Computed values

Al2CS [R-3m] by DD-r2SCANH -> DD-r²SCANH direct–fundamental gap difference Eg,dir − Eg 0.68 eV
InLi5Se4 [P21/m] by DD-r2SCANH with spin-orbit coupling -> DD-r²SCANH direct–fundamental gap difference Eg,dir − Eg 0.00 eV
CuBiO2 [P21/m] by DD-r2SCANH with spin-orbit coupling -> DD-r²SCANH direct–fundamental gap difference Eg,dir − Eg 0.32 eV
ordered Mg0.5Zn0.5O [I-42d] by DD-r2SCANH with spin-orbit coupling -> DD-r²SCANH direct–fundamental gap difference Eg,dir − Eg 0.00 eV
thallium(I) tellurite (Tl2TeO3) [P21/c] by DD-r2SCANH with spin-orbit coupling -> DD-r²SCANH direct–fundamental gap difference Eg,dir − Eg 0.02 eV
copper(I) tetracyanoborate (CuBC4N4) [P-43m] by DD-r2SCANH with spin-orbit coupling -> DD-r²SCANH direct–fundamental gap difference Eg,dir − Eg 0.12 eV
ThNa2Cl6 [P42/mnm] by DD-r2SCANH with spin-orbit coupling -> DD-r²SCANH direct–fundamental gap difference Eg,dir − Eg 0.00 eV
InSe3 [P1] by DD-r2SCANH with spin-orbit coupling -> DD-r²SCANH direct–fundamental gap difference Eg,dir − Eg 0.09 eV
calcium zirconium borate (CaZr(BO3)2) [R-3] by DD-r2SCANH with spin-orbit coupling -> DD-r²SCANH direct–fundamental gap difference Eg,dir − Eg 0.00 eV
BaMg2Ga2N4 [Cm] by DD-r2SCANH with spin-orbit coupling -> DD-r²SCANH direct–fundamental gap difference Eg,dir − Eg 0.00 eV
KLiF2 [C2/c] by DD-r2SCANH -> DD-r²SCANH direct–fundamental gap difference Eg,dir − Eg 0.02 eV
ZrCa4N4 [P-1] by DD-r2SCANH with spin-orbit coupling -> DD-r²SCANH direct–fundamental gap difference Eg,dir − Eg 0.09 eV
Al3LaSrO7 [Cmm2] by DD-r2SCANH with spin-orbit coupling -> DD-r²SCANH direct–fundamental gap difference Eg,dir − Eg 0.18 eV
Al5Sb3Te3 [Pmm2] by DD-r2SCANH with spin-orbit coupling -> DD-r²SCANH direct–fundamental gap difference Eg,dir − Eg 0.05 eV
Sn4TeSe3 [Pm] by DD-r2SCANH with spin-orbit coupling -> DD-r²SCANH direct–fundamental gap difference Eg,dir − Eg 0.31 eV
SbB3O6 [C2] by DD-r2SCANH with spin-orbit coupling -> DD-r²SCANH direct–fundamental gap difference Eg,dir − Eg 0.54 eV
ZrLa2Se5 [Pnma] by DD-r2SCANH with spin-orbit coupling -> DD-r²SCANH direct–fundamental gap difference Eg,dir − Eg 0.00 eV
TaBa2Li3N4 [C2/c] by DD-r2SCANH with spin-orbit coupling -> DD-r²SCANH direct–fundamental gap difference Eg,dir − Eg 0.12 eV
alpha-NaFeO2-type HfSrN2 by DD-r2SCANH with spin-orbit coupling -> DD-r²SCANH direct–fundamental gap difference Eg,dir − Eg 0.62 eV
Ca4SiN4 [P21/c] by DD-r2SCANH -> DD-r²SCANH direct–fundamental gap difference Eg,dir − Eg 0.00 eV
cuprous phosphate (Cu3PO4) [P-3m1] by DD-r2SCANH with spin-orbit coupling -> DD-r²SCANH direct–fundamental gap difference Eg,dir − Eg 0.36 eV
TiCu2Se3 [C2/m] by DD-r2SCANH with spin-orbit coupling -> DD-r²SCANH direct–fundamental gap difference Eg,dir − Eg 0.15 eV
sodium erbium tetrafluoride (NaErF4) [I41/amd] by DD-r2SCANH (remark: 4f levels left out) -> DD-r²SCANH direct–fundamental gap difference Eg,dir − Eg 0.00 eV
Ti2PbBaO6 [Amm2] by DD-r2SCANH with spin-orbit coupling -> DD-r²SCANH direct–fundamental gap difference Eg,dir − Eg 0.00 eV